{"compound": "La3Co", "space_group": "Pnma", "system": "interstitial Ne", "method": "r²SCAN", "E_bind (single Ne interstitial) [eV]": -1.69, "volume change on inserting one Ne atom [Å³]": 19.4, "change in total cell magnetisation on addition of one neon atom [μB]": 1.12}